The point defect Co_Sc in rock salt scandium monosulfide (Fm-3m) (1 of 16 replaced) was studied in r²SCAN, where its lattice parameter a equals 5.225 angstrom, its mean dopant–neighbour distance over the 6 closest atoms equals 2.397 angstrom and its volumetric strain based on volume per atom equals 0.377 %. Cr1 S3 Th1 (Pnma) was studied in r²SCAN (remark: not the ground state; doubtful), where its cell volume per atom equals 20.9 Å3/atom. The point defect Al_Zn in Hg2 Se3 Te1 Zn2 (P-4m2) (1 of 8 replaced) was studied in HSE, where its calculated widest DOS gap near the Fermi level EF equals 0.352 eV and its calculated energy separation between the highest filled and lowest empty states equals 0.000 eV. Within rVV10, the point defect Va_Pt^× in Pt1 S4 Se4 Sn3 (P3m1) (48-atom simulation cell) (remark: doubtful: the moment doesn't fit the electron count, so bands are partly filled on this k-mesh) is found to have a calculated energy separation between the highest filled and lowest empty states of 0.000 eV.